We ran r2SCAN meta-GGA on a (112) slab of MoHfSi in No. 62 and found that its workfunction is 4.3 eV.
We ran r2SCAN meta-GGA on a (111) slab of MoZrN$_{2}$ in No. 62 and found that its workfunction is 3.6 eV.